Compound, System, Method, Remark, Aluminum 2p3/2 core-electron binding energy shift (ΔCEBE) from the same level in the substrate [eV]
bare (0001) surface of α-Al2O3, "surface Al atom (bonded to 5 O; 1.7 Å below the adsorbate-free surface's top heavy atom) beside the adsorbed product of the step WF5* → WF4* + F* (earlier: WF6 dissociates at its bond to F), adsorption density 0.73 nm⁻²", HSE06 ΔSCF on r²SCAN+rVV10 geometries, "its lab check passed, but had no case like this; the product may have lower forms", 0.91